r2SCAN ΔSCF on r2SCAN+rVV10 geometries predicts that an N atom (bonded to 2 H and C) of intact adsorbed aniline on bare Pd(111) (coverage 0.95 per nm²) (remark: its lab check passed, but had no case like this) has a BE(N 1s) relative to the Fermi edge with single-line experimental calibration of 399.12 eV.